Computed values

Compound; Symmetry; Functional; Remark; Formation energy [eV per atom]
Hg3AsClI2; Pm; PBEsol; -; -0.3
SnSi4O9; C2, monoclinic; AM05; doubtful: it includes the strain energy of another functional's geometry; -2.4
Cs2MgBrClI2; Immm, orthorhombic; PET-MAD-S 1.6+D3(BJ) (machine-learned potential); -; -2.0
WGaAl2; I4/mmm; LDA; -; -0.1
AcOH; R-3m, rhombohedral; MACE-MPA-0 (machine-learned potential); -; -2.2
MgBeSi2As4; I-4, tetragonal; TM; doubtful: it includes the strain energy of another functional's geometry; -0.2
MnPt5; P4/mmm, tetragonal; r2SCAN; not the ground state; -0.2
MgPdTe; F-43m, cubic; MS1; -; -0.8